DFT results

We ran r2SCAN+rVV10 on antimony-121 Mössbauer spectra of Na$_2$YSbSe$_4$ (No. 10) and found that its chemical isomer shift of antimony with respect to InSb is -8.37 mm/s, its Sb quadrupole coupling constant is -0.75 mm/s, its principal component of the electric field gradient at the antimony site is 1.72 ×10²¹ V/m² and its asymmetry parameter of the electric field gradient at Sb is 0.33.

We ran r²SCAN on antimony-121 Mössbauer spectra of CaSbO$_2$I (No. 63) and found that its chemical isomer shift of antimony with respect to InSb is -4.69 mm/s, its Sb quadrupole coupling constant is 10.67 mm/s, its principal component of the electric field gradient at the antimony site is -24.3 ×10²¹ V/m² and its asymmetry parameter of the electric field gradient at Sb is 0.18.

We ran r2SCAN+rVV10 on antimony-121 Mössbauer spectra of Y$_5$Sb$_2$P (No. 62) and found that its chemical isomer shift of antimony with respect to InSb is 1.88 mm/s, its Sb quadrupole coupling constant is 2.90 mm/s, its principal component of the electric field gradient at the antimony site is -6.62 ×10²¹ V/m² and its asymmetry parameter of the electric field gradient at Sb is 0.49.

We ran r²SCAN on the 121Sb Mössbauer spectrum of Ba2Au7Sb (P-4m2) and found that its chemical isomer shift of antimony with respect to InSb is -1.21 mm/s, its Sb quadrupole coupling constant is 9.42 mm/s, its principal component of the electric field gradient at the antimony site is -21.5 ×10²¹ V/m² and its asymmetry parameter of the electric field gradient at Sb is 0.00.

We ran r²SCAN on the 121Sb Mössbauer spectrum of Ho3SbO3 (C2/m) and found that its chemical isomer shift of antimony with respect to InSb is 1.47 mm/s, its Sb quadrupole coupling constant is -1.68 mm/s, its principal component of the electric field gradient at the antimony site is 3.83 ×10²¹ V/m² and its asymmetry parameter of the electric field gradient at Sb is 0.27.

We ran r²SCAN on antimony-121 Mössbauer spectra of Ba$_2$FeSbO$_6$ (No. 225) and found that its chemical isomer shift of antimony with respect to InSb is 7.69 mm/s, its Sb quadrupole coupling constant is -0.04 mm/s, its principal component of the electric field gradient at the antimony site is 0.093 ×10²¹ V/m² and its asymmetry parameter of the electric field gradient at Sb is 0.00.

When antimony-121 Mössbauer spectra of rock-salt GdSb is calculated with r2SCAN+rVV10, the chemical isomer shift of antimony with respect to InSb is 1.33 mm/s, the Sb quadrupole coupling constant is 0.13 mm/s, the principal component of the electric field gradient at the antimony site is -0.29 ×10²¹ V/m² and the asymmetry parameter of the electric field gradient at Sb is 0.00.

We ran r²SCAN on antimony-121 Mössbauer spectra of ZrTiSbP (No. 186) and found that its chemical isomer shift of antimony with respect to InSb is 1.07 mm/s, its Sb quadrupole coupling constant is 2.97 mm/s, its principal component of the electric field gradient at the antimony site is -6.77 ×10²¹ V/m² and its asymmetry parameter of the electric field gradient at Sb is 0.00.

We ran r2SCAN+rVV10 on antimony-121 Mössbauer spectra of Ge$_2$SbSe$_3$ (No. 11) and found that its chemical isomer shift of antimony with respect to InSb is -3.74 mm/s, its Sb quadrupole coupling constant is 15.29 mm/s, its principal component of the electric field gradient at the antimony site is -34.9 ×10²¹ V/m² and its asymmetry parameter of the electric field gradient at Sb is 0.26.

When antimony-121 Mössbauer spectra of TiPt$_5$Sb (No. 123) is calculated with r²SCAN, the chemical isomer shift of antimony with respect to InSb is 1.99 mm/s, the Sb quadrupole coupling constant is 1.64 mm/s, the principal component of the electric field gradient at the antimony site is -3.73 ×10²¹ V/m² and the asymmetry parameter of the electric field gradient at Sb is 0.00.

We ran r2SCAN+rVV10 on antimony-121 Mössbauer spectra of K$_2$USb$_2$Se$_6$ (No. 12) and found that its chemical isomer shift of antimony with respect to InSb is -8.13 mm/s, its Sb quadrupole coupling constant is 1.49 mm/s, its principal component of the electric field gradient at the antimony site is -3.40 ×10²¹ V/m² and its asymmetry parameter of the electric field gradient at Sb is 0.50.

We ran r²SCAN on the 121Sb Mössbauer spectrum of Sr2AcSbO6 (P21/c) and found that its chemical isomer shift of antimony with respect to InSb is 7.97 mm/s, its Sb quadrupole coupling constant is 0.78 mm/s, its principal component of the electric field gradient at the antimony site is -1.78 ×10²¹ V/m² and its asymmetry parameter of the electric field gradient at Sb is 0.90.

When antimony-121 Mössbauer spectra of Ta$_5$Ru$_6$Sb (No. 71) is calculated with r²SCAN, the chemical isomer shift of antimony with respect to InSb is 3.51 mm/s, the Sb quadrupole coupling constant is 2.16 mm/s, the principal component of the electric field gradient at the antimony site is -4.92 ×10²¹ V/m² and the asymmetry parameter of the electric field gradient at Sb is 0.43.

We ran r2SCAN+rVV10 on antimony-121 Mössbauer spectra of La$_3$RuSb (No. 62) and found that its chemical isomer shift of antimony with respect to InSb is 1.33 mm/s, its Sb quadrupole coupling constant is 0.58 mm/s, its principal component of the electric field gradient at the antimony site is -1.33 ×10²¹ V/m² and its asymmetry parameter of the electric field gradient at Sb is 0.38.

We ran r²SCAN on antimony-121 Mössbauer spectra of TiCrSb (No. 62) and found that its chemical isomer shift of antimony with respect to InSb is 2.51 mm/s, its Sb quadrupole coupling constant is 1.41 mm/s, its principal component of the electric field gradient at the antimony site is -3.21 ×10²¹ V/m² and its asymmetry parameter of the electric field gradient at Sb is 0.40.

We ran r²SCAN on antimony-121 Mössbauer spectra of Li$_3$AlSb$_2$ (No. 72) and found that its chemical isomer shift of antimony with respect to InSb is 0.99 mm/s, its Sb quadrupole coupling constant is 6.13 mm/s, its principal component of the electric field gradient at the antimony site is -14.0 ×10²¹ V/m² and its asymmetry parameter of the electric field gradient at Sb is 0.19.